First-principles data

Compound & Space group & Functional & Remark & Result & experiment \\
\hline
tetragonal PdTaBO6 & P42/m & r2SCAN & - & volume 9.3 A^3/atom & - \\
monoclinic SrZnSb3 & C2/m & the learned potential PET-MAD, at its own relaxed structure and not DFT's & - & MLIP-relaxed volume 34.19 A^3/atom; E_f (MLIP energies, MLIP-relaxed geometries) -0.447 eV atom⁻¹; ΔE_MLIP vs. competing phases (all phases MLIP-relaxed) 110 meV per atom & - \\
monoclinic Sn2OF2 & P21/c & r²SCAN+U+rVV10 & - & computed electronic band gap 2.10 eV & - \\
monoclinic Y2ZnGeO6 & C2/c & r2SCAN & - & density 5.06 g/cc; energy above the convex hull of competing phases 9 meV per atom; cohesive energy (E_coh) 5.92 eV atom⁻¹ & - \\
rhombohedral NaCuO2 & R-3m & r²SCAN+U & - & bulk modulus B_0 127 GPa & - \\
monoclinic Ca2CuTaO6(111) slab & P21/c & r2SCAN & may be polar & surface energy γ 1.35 J/m2 & - \\
hexagonal In2B & P6/mmm & r2SCAN & - & volume 19.3 A^3/atom & - \\
trigonal YRu2O6 & P-31m & r2SCAN & - & computed minimum direct band gap 0.20 eV & - \\
monoclinic Y2O2(O2) & C2/m & r²SCANh & - & computed minimum direct band gap 4.44 eV; computed E_g (with SOC) 4.06 eV; density 5.40 g/cc; energy above the convex hull of competing phases 66 meV per atom & - \\
CoS2 & Pa-3 & r2SCAN & - & heat of formation -0.46 eV atom⁻¹ & formation enthalpy -33.5 kcal/mol (298 K) \\
NiPd6TlH2 & P4/mmm & PBEsol & - & modulus of rigidity (G) 52 GPa; Young modulus 142 GPa & - \\
NaBe4N3 & Cmcm & r2SCAN & - & bulk modulus B_0 166 GPa & - \\
tetragonal Co5Al4Si & P4/mmm & r2SCAN & - & r²SCAN-calculated μ_0M_s 0.18 T & - \\
monoclinic CaZnSnN2 & P21/c & r2SCAN & - & magnetic moment 0.00 μB/atom & - \\
monoclinic Re3Se4F & C2/m & r²SCAN+rVV10 & - & heat of formation -0.79 eV atom⁻¹ & - \\
cubic Mg3Sn & Pm-3m & r2SCAN & - & computed electronic band gap 0.00 eV & - \\
trigonal AlF & P3 & r2SCAN & - & magnetic moment 0.00 μB/atom & - \\
orthorhombic NiPd2O5 & Cmcm & r²SCAN+U & - & largest atomic magnetic moment 1.61 μB; J_s 0.00 T; absolute DOS spin polarization at E_F 0.00 %; ferromagnetic stabilization energy relative to the lowest competing magnetic order -132 meV per magnetic atom & - \\
tetragonal BaFeZnAs2 & P4/nmm & r2SCAN & - & volume 22.2 A^3/atom & - \\
cubic FeCo10B3(111) slab & Fm-3m & r2SCAN & - & surface energy γ 2.44 J/m2 & - \\
K4PbO3(O2) & P-1 & HSE06 & - & computed electronic band gap 2.38 eV & - \\
CsAuBr3 & I4/mcm & r²SCAN+rVV10 & - & magnetic moment 0.00 μB/atom & - \\
monoclinic ZrMoGa3 & C2 & PBEsol & - & volume 16.0 A^3/atom & - \\
rhombohedral Cd2TiF6 & R-3 & r²SCAN+U & - & bulk modulus B_0 14 GPa & - \\